* monoclinic Hf4Ca3SrO12 [Pm], S at the O position (site 4 of 8), site fraction 1/24: HSE calculated largest energy gap near the Fermi level 5.317 eV, calculated energy separation between the highest filled and lowest empty states 5.317 eV
* wurtzite-stannite CdCu2SiSe4: PBE0-1/3 calculated largest energy gap near the Fermi level 2.854 eV, calculated energy separation between the highest filled and lowest empty states 2.854 eV
* Nb2FePtSn2 [I-42d]: r²SCAN calculated largest energy gap near the Fermi level 0.699 eV, calculated energy separation between the highest filled and lowest empty states 0.699 eV
* aureolin (CoK3N6O12), neutral vacancy on the K sublattice (site 1 of 2), periodic cell with 44 atoms: DD-RSH-CAM calculated largest energy gap near the Fermi level 3.124 eV, calculated energy separation between the highest filled and lowest empty states 1.274 eV, cell spin magnetic moment 1 μB, largest atomic spin magnetic moment 0.476 μB
* Mg2Cd2S3Se [R3m], neutral Se vacancy, 32-atom cell: DD-RSH-CAM calculated largest energy gap near the Fermi level 2.524 eV, calculated energy separation between the highest filled and lowest empty states 2.524 eV
* tetragonal Mg4CsPAs2 [P4/mmm], neutral native Cs interstitial, periodic cell with 32 atoms: HSE calculated largest energy gap near the Fermi level 1.406 eV, calculated energy separation between the highest filled and lowest empty states 0.000 eV
* hexagonal AlRbPH [P6_3mc]: HSE calculated largest energy gap near the Fermi level 2.974 eV, calculated energy separation between the highest filled and lowest empty states 2.974 eV
* trigonal Zn8S5SeTe2 [P3m1]: OFR2 calculated largest energy gap near the Fermi level 0.380 eV, calculated energy separation between the highest filled and lowest empty states 0.380 eV
* tetragonal Pt4Ti4GeSi3 [I-42m]: HISS calculated largest energy gap near the Fermi level 1.900 eV, calculated energy separation between the highest filled and lowest empty states 1.900 eV
* orthorhombic KRb4I5 [Immm]: HSE12 calculated largest energy gap near the Fermi level 5.121 eV, calculated energy separation between the highest filled and lowest empty states 5.121 eV
* MgZrNb2O8 [C2]: r²SCAN calculated largest energy gap near the Fermi level 3.763 eV, calculated energy separation between the highest filled and lowest empty states 3.763 eV
* orthorhombic Hg2Be2STe3 [Pmm2], neutral S on the Te site (next to 2 Be), periodic cell with 32 atoms: GGA-PBEsol calculated largest energy gap near the Fermi level 0.216 eV, calculated energy separation between the highest filled and lowest empty states 0.216 eV
* trigonal GeBi4Se7 [P-3m1], Br at the Se position (site 1 of 4), site fraction 1/21: HSE calculated largest energy gap near the Fermi level 0.452 eV, calculated energy separation between the highest filled and lowest empty states 0.000 eV
* sigma-nickel(II) pyrophosphate [P2_1/c], neutral vacancy on the O sublattice (site 1 of 4), periodic cell with 44 atoms: r²SCAN (remark: not the ground state) calculated largest energy gap near the Fermi level 2.401 eV, calculated energy separation between the highest filled and lowest empty states 2.401 eV
* In2Al3Sb5 [Cm], Hg substituting for In, 1 in 6: HSE calculated largest energy gap near the Fermi level 0.952 eV, calculated energy separation between the highest filled and lowest empty states 0.000 eV
* monoclinic CdCu2SiS2Se2 [C2], Hg at the Cd position, site fraction 1/4: evGW0@r2SCAN calculated largest energy gap near the Fermi level 1.081 eV, calculated energy separation between the highest filled and lowest empty states 1.081 eV
* trigonal Ga3In5P4As4 [P3m1]: SCAN (remark: doubtful: the result may owe much to the strain of another method's geometry) calculated largest energy gap near the Fermi level 0.286 eV, calculated energy separation between the highest filled and lowest empty states 0.286 eV
* akimotoite (magnesium metasilicate), Pd at the Si position, site fraction 1/14: HSE calculated largest energy gap near the Fermi level 4.665 eV, calculated energy separation between the highest filled and lowest empty states 4.665 eV [experiment: undoped MgSiO3 (enstatite, Pbca): band gap = 8.8 eV (300 K, normal-incidence specular reflectance)]
* rhombohedral RuFrF6 [R-3m], neutral vacancy on the F sublattice, periodic cell with 24 atoms: HSE calculated largest energy gap near the Fermi level 1.645 eV, calculated energy separation between the highest filled and lowest empty states 1.645 eV, cell spin magnetic moment 8 μB, largest atomic spin magnetic moment 1.897 μB
* orthorhombic VNbO5 [Pnma], Ir at the Nb position, site fraction 1/4: HSE (remark: doubtful: the cell isn't fully relaxed) calculated largest energy gap near the Fermi level 0.951 eV, calculated energy separation between the highest filled and lowest empty states 0.000 eV, cell spin magnetic moment 2 μB, largest atomic spin magnetic moment 0.930 μB
* triclinic GaIn3PAs3 [P1]: M06-2X calculated largest energy gap near the Fermi level 3.139 eV, calculated energy separation between the highest filled and lowest empty states 3.139 eV
* monoclinic PdSe2O5 [C2/c], Sb at the Se position, site fraction 1/8: r2SCAN+rVV10 calculated largest energy gap near the Fermi level 1.176 eV, calculated energy separation between the highest filled and lowest empty states 0.186 eV
* trigonal ZnHgMgSe3 [P3m1]: vdW-DF2 calculated largest energy gap near the Fermi level 0.379 eV, calculated energy separation between the highest filled and lowest empty states 0.379 eV
* SnCu2Cl6, neutral vacancy on the Sn sublattice in a sheet, periodic cell with 36 atoms: r2SCAN+D3(BJ)-ATM calculated largest energy gap near the Fermi level 1.022 eV, calculated energy separation between the highest filled and lowest empty states 0.000 eV